First-principles data

| Crystal | Symmetry | Case | Theory | Remark | Result |
|---|---|---|---|---|---|
| monoclinic Ag5GaSn | C2/c, monoclinic | - | DFT (r2SCAN) | - | net spin moment 0.00 μB/atom |
| rhombohedral Sc3MgRh4 | R-3m, rhombohedral | - | DFT (r2SCAN) | - | r2SCAN resistivity of a square wire of width 8 nm at 300 K, including any spin-orbit correction 24.2 μΩ cm; electron Drude lifetime τD at T = 300 K from r2SCAN, with spin–orbit correction if any 37.1 fs; ρph(77 K) from Ziman's formula (r2SCAN, with any SOC correction) 0.73 μΩ cm; plasma frequency (r2SCAN, with any SOC correction) 5.03 eV; (1/ρ)(dρ/dT) of the phonon-limited resistivity at 300 K in r2SCAN with any SOC correction 0.372 % per K; ρ_max/ρ_min over directions (r2SCAN, SOC-corrected where applicable) 1.02 |
| tetragonal ScHf5Si4 | P4/m, tetragonal | (210) slab | DFT (r2SCAN) | - | γ_surf 2.14 J/m² |
| monoclinic Ni2MnTe3 | P2_1/m, monoclinic | - | r2SCAN+rVV10 | the magnetic order is undecided | maximum on-site magnetic moment 3.79 μ_B; saturation magnetization 0.22 T; magnitude of the spin polarisation P at the Fermi energy 34 %; energy of the lowest non-ferromagnetic order relative to the ferromagnetic state 0.0 meV per magnetic atom |
| rhombohedral BiSb3Te6 | R3m, rhombohedral | temperature: 300, bands: hse06, doping: 19 | Boltzmann transport in two models of scattering (r2SCAN's bands fitted to HSE06's, with spin-orbit coupling) | - | dual-sign Seebeck coefficient at 300 K -140 μV/K |
| monoclinic Ba2Si3O8 | P2_1/c, monoclinic | - | r2SCAN0 | without LO-TO splitting | maximum zone-center phonon frequency (no LO-TO splitting) 1199 1/cm |
| monoclinic MgRuO4 | P2/c, monoclinic | - | hybrid DFT (HSE06) | - | calculated smallest direct band-gap energy Eg,dir 1.47 eV |
| orthorhombic RhSbO4 | Cmmm, orthorhombic | temperature: 300 | hybrid DFT (HSE06) | - | BTE-calculated κ_latt in the direction of easiest heat flow at 300 K (DFT-HSE06) 83.27 W/m·K; κL,avg (300 K, isotopically pure, BTE, HSE06) 57.72 W/m·K; four-phonon scattering rate normalized to the total rate for heat-carrying phonons at 300 K (BTE at the HSE06 level) 12.0 %; mean free path above which phonons carry half of the heat at 300 K (Boltzmann transport, HSE06) 98.5 nm; lattice thermal conductivity along the a axis at 300 K from the Boltzmann transport equation with HSE06 51.03 W/m·K; HSE06 phonon thermal conductivity in the b direction at 300 K from Boltzmann transport theory 37.47 W/m·K |
| LiBiSiO4 | Pnma | (101) surface | DFT (r2SCAN) | - | γ_surf 0.70 J/m² |
| triclinic Ag2HgSnTeS3 | P1, triclinic | - | DFT (r2SCAN) | - | net spin moment 0.00 μB/atom |
| rhombohedral Pd12Cu6Sb | R-3, rhombohedral | - | r2SCAN+rVV10 | - | plasma frequency anisotropy ωp,mid/ωp,max along the principal axes 0.88; solar absorption efficiency of a flat surface 33 %; luminous transmittance in daylight (10 nm film) 25 %; plasmonic figure of merit −ε′/ε″ at 1064 nm 0.58; spectral reflectance at 1064 nm 74 %; reflectance difference between polarizations at 1064 nm 2 points |
| cubic antiperovskite Sr3BiN | - | - | r2SCAN, harmonic | - | minimum optical phonon frequency at q = 0 (r2SCAN, imaginary given as negative) 72 1/cm; highest Γ-point phonon frequency without LO-TO splitting (r2SCAN) 236 1/cm; lowest phonon frequency at cell-doubling wave vectors from r2SCAN (negative values denote imaginary modes) 37 1/cm; largest imaginary phonon frequency (r2SCAN, given as negative, 0 if none) 0 1/cm; highest phonon frequency calculated with r2SCAN 407 1/cm; ⟨ωph⟩ (r2SCAN) 142 1/cm |
| orthorhombic Sr2Ni5Zn5 | Cmmm, orthorhombic | (131) slab, without spin polarization | DFT (r2SCAN) | - | γ_surf 1.22 J/m² |
| orthorhombic CdAlSbS | Pca2_1, orthorhombic | gap: G0W0, wavelength: 589, thickness: 30 | r2SCAN with independent particles and G0W0's gap, at long wavelengths | - | independent-particle refractive index in the long-wavelength limit 2.71; long-wavelength birefringence in the independent-particle approximation 0.125 |
| tetragonal Nb5Sb4 | I4/m, tetragonal | (120) slab | r2SCAN+rVV10 | - | γ_surf 1.22 J/m² |
| trigonal Sc2Hf3N4 | P-3m1, trigonal | (10-12) slab | DFT (r2SCAN) | - | work function φ 3.03 eV |